Computed values

a mean-field microkinetic model on RPBE//rev-vdW-DF2 (worse than guessing on published processes) predicts that thermal ALD of Ru on Ru(0001) from RuCp2, then O2, then H2 (doses: 10 Pa for 2 s then 100 Pa for 10 s then 100 Pa for 10 s, with 5 s purges) (remark: this model missed its lab check; the model has no sink for the precursor's carbon, so any that stays limits growth; no growth of Ru, with solid RuO2 favoured; that may be false, as this functional puts deposition too far uphill) has a net growth per cycle (GPC) of Ru at 100 °C of 0.00 atoms/nm².